r2SCAN run on W self-diffusion along the Σ19 (116)[1-10] symmetric tilt grain boundary in bcc W (remark: this method missed its lab check; may depend on the cell's width) finished: activation energy difference relative to bulk diffusion, along the easiest direction = -3.70 eV
r²SCAN + T-matrix and Boltzmann transport run on zinc-blende InP [F-43m], Mo on In's site, charge +1, 2 unpaired electrons, no free-carrier scattering, 1e20 defects/cm³ (remark: this method missed its lab check on dopants that give free carriers; the defect's scattering is probably a little low; leaves out scattering by the defect's spin or reorientation) finished: thermal conductivity (lattice part, 200 K) = 52.3 W m⁻¹ K⁻¹, thermal conductivity (lattice part, 400 K) = 27.7 W m⁻¹ K⁻¹, thermal conductivity (lattice part, 600 K) = 18.0 W m⁻¹ K⁻¹